## amorphous In-Ga-Zn-O (In:Ga:Zn = 5:1:3), O atom (bonded to 1 In, 1 Ga and 2 Zn; to 1 Ga and 2 Zn without the defect; 3.39 Å from the defect) at interstitial H (charge -1; as a hydroxyl; nearest metals Zn at 2.5 Å, Zn at 2.6 Å, Zn at 2.6 Å, In at 2.9 Å and In at 2.9 Å)
LAK on r2SCAN geometries results
remark: such values missed their lab check; a learned potential made the glass; metals trap two of the electrons, and in HSE06 such forms are almost never as stable as charge +1; includes a lasting rearrangement of the glass
C_Q(¹⁷O): 2.40 MHz

## AlMe3 adsorbed on GaN(10-10), with one OH on each top Ga and one H on each top N, not dissociated, surface concentration 1.01E14 cm-2
r2SCAN+rVV10 results
surface deformation energy: 0.34 eV
deformation energy of the adsorbate: 0.37 eV
interaction energy between the deformed adsorbate and the deformed surface: -2.26 eV
Ec^nl contribution to E_ads: -0.37 eV

## amorphous SiO2 surface model (OH coverage = 4.1 nm⁻²), band of the umbrella of CH3 bonded to C (mixed with the wag of CH2 bonded to C and N; 3 modes per cell) at the reacting site after the step O-H* + Hf(NEtMe)4 → O-Hf(NEtMe)3* + HNEtMe, 1.5 nm² per periodic cell
r2SCAN+rVV10 results
remark: such values missed their lab check in r2SCAN+rVV10; one small patch, and a learned potential made the glass; the product may have lower forms
intensity-weighted band center in the harmonic approximation: 1401 1/cm

## a-HfF4, ligand transfer F* + BCl3 → Cl* + BFCl2, which hands Cl to a top Hf atom (originally bonded to 6 F), 1.39 nm² slab cell
transition-state theory on r2SCAN+rVV10 results
remark: this method missed its lab check on barriers; a lower path may exist; much of the barrier may be the way back from a partly reacted state; one site of one small amorphous model
log10 of the rate of passing over the activation barrier in s⁻¹ per available site, gas reactant at 1 Torr, 250 °C: 4.2
log10 of the rate of passing over the activation barrier in s⁻¹ per available site, gas reactant at 1 Torr, 350 °C: 3.7